Compound  Symmetry  System  Functional  Remark  Result
bare Cu(110) surface  -  gain peak (mostly the antisymmetric C-H stretch of CH3 bonded to Si; the higher in wavenumber of 2 such) in the infrared difference spectrum (after less before, reacting groups only, field normal to the surface, 20 cm-1 line width) of the step SiMe3(NMe2) → SiMe3* + NMe2*, 1.1 nm² surface cell  r2SCAN+rVV10  such values missed their lab check in r2SCAN+rVV10; the product may have lower forms  harmonic wavenumber 3090 cm-1
Q³ α-cristobalite SiO2(101) surface (4.9 SiOH nm⁻²)  -  band of the O-H stretch of OH bonded to Si (mixed with the O-H stretch of weakly hydrogen-bonded OH bonded to Si; one mode per cell) at the reacting site after the step O-SiMe3* + AlMe3 → O-AlMe2* + SiMe4 (earlier: SiMe3(NMe2) binds at O-H and loses NMe2 as HNMe2), 1.6 nm² surface cell  rev-vdW-DF2  such values missed their lab check in r2SCAN+rVV10; the product may have lower forms  harmonic wavenumber 3654 cm-1
diamond-cubic Ge  Fd-3m  Al on Ge's site next to N on Ge's site, at the measured lattice, charge 0, C3v symmetry, local vibrational mode: the 4th highest of 4  DFT-r2SCAN  -  harmonic wavenumber 313 cm-1; harmonic wavenumber (¹⁵N in place of ¹⁴N at the defect's N) 312 cm-1
2H-WSe2  P63/mmc, #194  substitutional phosphorus on the selenium site, 2H polytype, at the measured lattice, charge 0, C3v symmetry, local vibrational mode: the 2nd highest of 2, mainly a stretch of W-P, degenerate  DFT-PBEsol  -  harmonic wavenumber 340 cm-1